pristine platinum (111) surface, one impact of a neutral 6.8 eV Xe atom, incident axis tilted 30° from the surface normal, two top-layer Pt atoms 1.11 and 1.77 Å off axis, slab T = 0 K, depth from the top host atom (+ below, − above) by r²SCAN molecular dynamics (remark: one trajectory, not a mean) → kinetic energy of the projectile (at 159.7 fs) 1.59 eV, kinetic energy of the projectile (at 201.7 fs) 1.95 eV, kinetic energy of the projectile (at 237.7 fs) 2.03 eV, kinetic energy of the projectile (at 309.7 fs) 1.97 eV, kinetic energy of the projectile (at 345.7 fs) 1.93 eV
bare W(100), one impact of a neutral 8 eV He atom, incident along the normal, on a line that passes 1.18 Å from W at the top and 1.79 Å from W at the top, slab at 0 K, depths below the host's highest atom, negative above it by r²SCAN molecular dynamics (remark: one trajectory, not a mean) → kinetic energy of the projectile (at 25.3 fs) 4.14 eV, kinetic energy of the projectile (at 33.9 fs) 4.18 eV, kinetic energy of the projectile (at 38.1 fs) 6.46 eV, kinetic energy of the projectile (at 41.7 fs) 7.16 eV, kinetic energy of the projectile (at 48.7 fs) 7.35 eV